Calculated properties

r2SCAN+rVV10//rev-vdW-DF2 run on loss of one H atom from adsorbed AlH(CH₃) to the surface, forming Al(CH₃)* and H*, on Al-terminated Al₃Ti(110) (remark: this method puts whole depositions too far uphill) finished: reaction energy (each species adsorbed separately) = 0.04 eV
RPBE//rev-vdW-DF2 run on SiCH₃* + H* → CH₄* + Si* on Cu(111) (remark: not checked against measurements) finished: reaction energy (each species adsorbed separately) = 0.30 eV
rev-vdW-DF2 run on the reaction Mo(NH)Br2* → MoNBr2* + H* on Mo/N-terminated β-Mo2N(001) (remark: this method puts whole depositions too far uphill) finished: reaction energy (each species adsorbed separately) = -0.17 eV
optB88-vdW//rev-vdW-DF2 run on elementary step Al(CH₃)₂ClI* + ScI₂* → Al(CH₃)ClI* + Sc(CH₃)I₂* on Al/Sc-terminated Al₃Sc(111) (remark: this method puts whole depositions too far uphill) finished: reaction energy (each species adsorbed separately) = -0.52 eV
r2SCAN+rVV10 run on a-Al₂O₃ with an OH site density of 7.2 sites/nm², reaction [C4H4N]* + MoO2Cl2 → Cl* + [C4H4N]MoO2Cl at a full inhibitor layer of pyrrole (bound by pyrrole + OH* → C4H4N* + H2O; 2.7 per nm²), less one molecule per cell,, surface cell area 1.11 nm² (remark: not checked against measurements; one patch of a glass that a learned potential made; the slab has a lower form) finished: reaction energy (from the separated reactants to the adsorbed products) = -0.03 eV, reaction energy (from the separated reactants to the separated products) = 0.38 eV
optB88-vdW//rev-vdW-DF2 run on CHCHCHCCHCHO* + O* → CHCHCHCCHCO* + OH* on Ir(111) (remark: not checked against measurements) finished: reaction energy (each species adsorbed separately) = -0.16 eV
rev-vdW-DF2 run on reaction Ta((CH3)3CN)(NH)* → Ta((CH3)3CN)N* + H* on N-terminated ε-TaN(10-11) (remark: this method puts whole depositions too far uphill) finished: reaction energy (each species adsorbed separately) = -0.77 eV
RPBE//rev-vdW-DF2 run on dissociation of adsorbed BHI into adsorbed BI and H on Mo(321) (remark: not checked against measurements) finished: reaction energy (each species adsorbed separately) = -0.29 eV
optB88-vdW//rev-vdW-DF2 run on reaction CH* → C* + H* on Si-terminated tetragonal WSi2(112) (remark: not checked against measurements; the surface itself rearranges) finished: reaction energy (each species adsorbed separately) = 0.76 eV
r2SCAN+rVV10//rev-vdW-DF2 run on the reaction CH3CH(CH3)NCCH2* → CH3CH(CH3)N* + CH2C* on Al/Ni-terminated NiAl(110) (remark: not checked against measurements) finished: reaction energy (each species adsorbed separately) = -0.26 eV
optB88-vdW//r2SCAN+rVV10 run on amorphous Si3N4 with 4.3 NH2 and 4.3 NH per nm², reaction Ru(PhEt)(Et-chd) → Ru(PhEt)* + Et-chd (Ru(PhEt)(Et-chd) = (1-ethyl-1,4-cyclohexadiene)(ethylbenzene)ruthenium) at a full inhibitor layer of butanal (bound by butanal → C4H8O*; 0.9 per nm²), 1.16 nm² cell (remark: not checked against measurements; its edge-sharing tetrahedra may be unusually reactive; one patch of a glass that a learned potential made; the slab has a lower form) finished: reaction energy (from the separated reactants to the separated products) = 1.64 eV
r2SCAN+rVV10//rev-vdW-DF2 run on surface reaction PF(ads) → F(ads) + P(ads) on Rh(211) (remark: not checked against measurements; the slab's lower magnetic state isn't used) finished: reaction energy (each species adsorbed separately) = 0.00 eV